DFT results

formula & space group & system & method & remark & result \\
\hline
SiC & F-43m & interstitial Si at the Si core of the 90° Shockley partial, Burgers vector 1/6⟨112⟩, line along ⟨110⟩, glide plane (111), core structure: glide set, with the double-period reconstruction, one defect per 12.3 Å of line & r²SCAN & this method missed its lab check in Si; the core shifts or is rebuilt, so it depends on the defects' spacing; an electronic state is unsure & dislocation binding energy for a Fermi level 0.52 eV above the valence band maximum, positive if attractive 3.05 eV; dislocation binding energy for a Fermi level 1.72 eV above the valence band maximum, positive if attractive 4.18 eV \\
F-decorated V_O near the interface of SiO2 on Si0.5Ge0.5(001) strained to match Si & - & z = 0.3 Å into Si0.5Ge0.5, with z = 0 at interface 1 & HISS & one site in one model; the same calculation in HSE06 missed its lab check & (+1/-1) charge transition level above the VBM of Si0.5Ge0.5 0.72 eV \\
a-ZrO2 & - & reaction Zr-O + HBr → Zr-Br + H-O of one molecule with one Zr-O bond, representative Zr–O bond of 2.38 Å, attacked Zr 6-coordinated by O, leaving O bonded to 4 Zr at 86°, 92° and 92° to the bond, product state & r²SCAN+rVV10 & a learned potential made the glass; other bonds change too; the molecule falls apart with no barrier & Bader effective charge of the Zr being attacked 2.59 e; Bader charge of the leaving oxygen -1.31 e; net Bader charge on the reacting molecule's Br -0.57 e; AIM charge on the hydrogen atom being transferred 0.58 e \\
AbA–BcB–CaC–BcB–CaC–AbA-stacked 6-layer MoS2 slab & - & atomic planes listed from the bottom, A/B/C for anions and a/b/c for cations & HSE06 on r²SCAN+rVV10 geometries & not checked against measurements & VBM at Γ relative to the vacuum level above -5.812 eV; VBM weight on layer 1 from the bottom 2 %; VBM weight on layer 2 from the bottom 12 %; VBM weight on layer 3 from the bottom 27 %; VBM weight on layer 4 from the bottom 30 %; VBM weight on layer 5 from the bottom 23 % \\
the reaction SiH3Cl* → SiH3* + Cl* on Si-terminated MnP-type RhSi(011) (axes b < a < c) precovered with 12.6 Si per nm² & - & 1.58 nm² cell & optB88-vdW//rev-vdW-DF2 & the same calculation in rev-vdW-DF2 missed its lab check on clean surfaces' barriers; the surface itself rearranges; the search may have missed a lower arrangement of the layer & activation barrier for the back reaction starting from separately adsorbed products 1.40 eV \\
amorphous ternary oxide containing indium and zinc in a mole ratio of 5 to 1 & - & metal with a share of the trapped electrons at an O vacancy holding one H (charge -1; with two electrons trapped on metals) & HSE06 on r²SCAN geometries & such values missed their lab check, which had only other elements; a learned potential made the glass; most sites may ionize in a larger cell; some sites aren't minima in HSE06; most sites are probably less stable than at charge +1 & unsigned ¹¹⁵In QCC (C_Q), avg. of 21 In sites 259 MHz; unsigned quadrupolar coupling C_Q of the ¹¹⁵In nucleus, lowest value among 21 sites where the species is In 164 MHz; largest absolute ¹¹⁵In quadrupole coupling constant C_Q among 21 sites where the atom is In 440 MHz; variability (1 SD) in the magnitude of the ¹¹⁵In QCC (C_Q) across 21 In-occupied sites 73 MHz; mean abs(C_Q) of ¹¹⁵In bonded to 3 O (5 sites) 306 MHz; mean abs(C_Q) of ¹¹⁵In bonded to 4 O (12 sites) 229 MHz \\
reaction NiCp(NO)* → Ni(Cp)* + NO* on Si-terminated NiSi2(111) precovered with 5.2 CH3 per nm² & - & cell cross-section 1.15 nm^2 & harmonic transition-state theory on optB88-vdW//rev-vdW-DF2 & the same calculation in rev-vdW-DF2 missed its lab check on clean surfaces' barriers; may be too fast, as any rise to the separated fragments isn't counted & lg(k_fwd/s⁻¹) at 200 °C 7.4; lg(k_fwd/s⁻¹) at 300 °C 8.5; lg(k_fwd/s⁻¹) at 400 °C 9.3; log10 of the probability of reaction per impinging gas molecule at 300 °C, provided the layer does not block it 0.0 \\
silicon & - & chromium interstitial adjacent to a substitutional gold atom, charge -1, spin 2, about Cs symmetry, nucleus: Cr with 9 Si at 2.48 to 2.80 Å and 1 Au at 2.59 Å, part of the defect and with the most spin & PBEsol on HSE06 geometries & transition-metal guests' couplings missed their lab check; not a gapped ground state in this method; sensitive to the k-mesh; rough, as it's sensitive to the k-mesh; the orbital term is left out, and may be large & ⁵³Cr isotropic hyperfine parameter a 3.12 MHz; axial part (A∥ − A_iso)/2 of the ⁵³Cr hyperfine tensor -1.18 MHz \\
magnesium interstitial in amorphous Ta3N5 & - & +2 charge state, average over supercells & PBEsol on r²SCAN geometries & not checked against measurements; a learned potential made the glass & overall barrier to travel 10 Å from the most stable position 2.92 eV \\
α-cristobalite SiO2(101) with 4.9 single silanols per nm² & - & loss peak (mostly the antisymmetric C-H stretch of CH3 bonded to O) in the infrared difference spectrum (after less before, reacting groups only, field normal to the surface, 20 cm-1 line width) of the step O-Hf(OMe)3* → O-HfH(OMe)2* + H2C=O (earlier: Hf(OMe)4 monomer binds at O-H and loses OMe as MeOH), 1.6 nm² cell & r²SCAN+rVV10 & such values missed their lab check in r2SCAN+rVV10; the product may have lower forms & band position (harmonic approximation) 3060 cm-1 \\
NbAl3 & I4/mmm & N trapped at a vacancy of Al, the lowest of the inequivalent Al sites, N next to 3 Al and 2 Nb & r²SCAN & - & d_min(N-Al) 1.98 angstrom; d_min(N-Nb) 2.02 angstrom; off-centre distance of nitrogen from the closest ideal aluminum site (vacated) 1.90 angstrom \\
intermediate in the aqueous oxidation of the Si-Si bond of SiF3-Si(OH)3 (a cluster model of silicon) by peracetic acid & - & 3 further explicit waters, etchant at 1 mol/L, multistep oxidation; at this point: adduct & B3LYP-D4/C-PCM & - & internuclear distance of the scissile Si–Si bond to the leaving group 2.367 angstrom; Si–O bond distance (new bond) 1.809 angstrom; angle of the new bond relative to the bond to the leaving group 84 deg \\